Simulation summary

Within r2SCAN on HSE06 geometries, Ir_Ga in InGaZnO4 in No. 10 (spin-1/2 centre with charge +3 and pseudo-Cs symmetry, Ga/Zn row-ordered structure) is found to have a total net spin on gallium atoms of 0.00 electrons, a total net spin on indium atoms of 0.00 electrons, a total net spin on iridium atoms of 0.45 electrons, a total net spin on oxygen atoms of 0.53 electrons and a total net spin on zinc atoms of 0.02 electrons.

The ligand transfer F* + SiCl4 → Cl* + SiFCl3, which hands Cl to a top Hf atom (originally bonded to 5 F and 3 O; already with 2 Cl in place of as many F; already 2.8 Å from its original site) on F-terminated m-HfO2(-111) (18.3 F nm⁻²) (in-plane supercell area: 1.31 nm2) was studied in transition-state theory on HSE06-D3(BJ)//r2SCAN+rVV10 (remark: r2SCAN+rVV10 missed its lab check on barriers; a higher saddle may lie on the way; the barrier may be largely the molecule's release from another site; the starting surface has a lower form; the surface is metastable, as it has a lower form), where its log10 of the reaction rate per free site (s⁻¹) from the gas at 1 Torr and 150 °C equals -5.6, its log10 of the reaction rate per free site (s⁻¹) from the gas at 1 Torr and 250 °C equals -4.4, its log10 of the reaction rate per free site (s⁻¹) from the gas at 1 Torr and 350 °C equals -3.6, its base-10 logarithm of the forward rate constant in s⁻¹ at 150 °C, with the adsorbed state as the initial state equals -1.4, its base-10 logarithm of the forward rate constant in s⁻¹ at 250 °C, with the adsorbed state as the initial state equals 1.1 and its base-10 logarithm of the forward rate constant in s⁻¹ at 350 °C, with the adsorbed state as the initial state equals 2.8.

The reaction O-[C4H12NSi]* + MoCp2H2 → O-MoH(C5H5)2* + [C4H12NSi]H (MoCp2H2 = bis(cyclopentadienyl)dihydridomolybdenum) at a full inhibitor layer of bis(dimethylamino)dimethylsilane (bound by SiMe2(NMe2)2 + H* → SiC4H12N* + C2H7N; 2.1 per nm²), less one molecule per cell, on amorphous SiO2 film surface with an areal OH density of 4.1/nm² (1.45 nm² periodic slab model) was studied in rev-vdW-DF2//r2SCAN+rVV10 (remark: not checked against measurements; an unconfirmed saddle; one patch of a glass that a learned potential made; the reference layer relaxed to a lower form; the slab has a lower form), where its ETS relative to the separated reactants equals 2.17 eV and its activation barrier from the adsorbed state equals 2.85 eV.

Within vdW-DF2, BuPO3H2 adsorbed on bare Ru(0001) (not dissociated, surface concentration 0.63E14 cm-2) is found to have a min. d(O–Ru), adsorbate O to surface Ru of 2.25 Å.